Simulation summary

Task: estimate the DFT-LDA result for trigonal ordered MoS0.5Se1.5 (space group P3m1, trigonal).
Answer: cell volume per atom 19.1 A^3/atom

Q: What does DFT (PBE) give for cotunnite (plumbous chloride) ((010) biaxial strain, ε = +1.2%)?
A: The hole effective mass (harmonic mean over directions) is 2.777 m_0, the strain energy Es is 0.626 meV per atom and the mean in-plane stress σ∥ (positive = tensile) is 0.289 GPa.

Task: estimate the r2SCAN meta-GGA result for trigonal AlBN2 (space group P3m1, trigonal) ((0001) biaxial strain, ε = -1.5%).
Answer: cell volume per atom 8.0 A^3/atom

Task: estimate the MACE-MPA-0 (machine-learned potential) result for orthorhombic WO3 (tungstia) (space group Cmcm, orthorhombic) ([001], [100] shear strain component = +4.5%).
Answer: strain energy Es 5.694 meV per atom and shear stress τ 2.778 GPa